First-principles data

1. amorphous SiO2 with 4.1 OH per nm², etch step (*O)3SiF + CF4(g) → (*O)2SiF2 + *OCF3 (CF4 breaking the Si-O back bond), at the Si that starts bonded to F at 1.56, O at 1.61, O at 1.62 and O at 1.63 Å, whose 1.63 Å bond breaks, 1.45 nm² cell: r²SCAN+rVV10 (remark: one patch of a glass that a learned potential made; one site of one small amorphous model; the surface is metastable, as it has a lower form; charges from the smooth valence density) AIM atomic charge of the reacting O at the TS geometry -1.60 e, AIM atomic charge of the reacting Si at the TS geometry 3.27 e, AIM atomic charge of the reacting C at the TS geometry 2.67 e, AIM atomic charge of the reacting F at the TS geometry -0.84 e
2. amorphous Al2O3 with 7.2 OH per nm², reaction C4H11Si* + H* → C4H10 + H2Si* at a full inhibitor layer of butylsilane (bound by SiH3(nBu) + H* → SiC4H11* + H2; 2.7 per nm²), 1.11 nm² cell: r²SCAN+rVV10 (remark: one patch of a glass that a learned potential made; the slab has a lower form) QTAIM charge of the reacting O atom at the transition state -1.62 e, QTAIM charge of the reacting H atom at the transition state 0.28 e, QTAIM charge of the reacting Si atom at the transition state 2.96 e, QTAIM charge of the reacting C atom at the transition state -0.58 e
3. a-HfO2 (6.7 OH/nm²), reaction O-H* + Ru(EtCp)2 → O-Ru(EtCp)* + EtCpH (Ru(EtCp)2 = bis(ethylcyclopentadienyl)ruthenium) at a full inhibitor layer of butanethiol (bound by BuSH + OH* → C4H9S* + H2O; 3.3 per nm²), less one molecule per cell,, 1.19 nm² cell: r²SCAN+rVV10 (remark: one patch of a glass that a learned potential made) QTAIM charge of the reacting O atom at the transition state -1.22 e, QTAIM charge of the reacting H atom at the transition state 0.41 e, QTAIM charge of the reacting Ru atom at the transition state 0.80 e, QTAIM charge of the reacting C atom at the transition state -0.18 e